First-principles data

We ran PBEsol on layered hexagonal (held flat) GaN with Sc on 25% of the cation sites (stress-free, one quasi-random Ga36Sc12N48 cell) and found that its lattice constant a is 3.417 Å and its lattice constant c is 4.572 Å.
We ran TASK on an O dangling bond (backed by one Si) near the interface of SiO2 on Si(001) (model 4) (7.4 Å into the amorphous SiO2 from interface 1) (remark: one site in one model; shallow levels aren't counted) and found that its stable charge across the gap of Si is -1 e.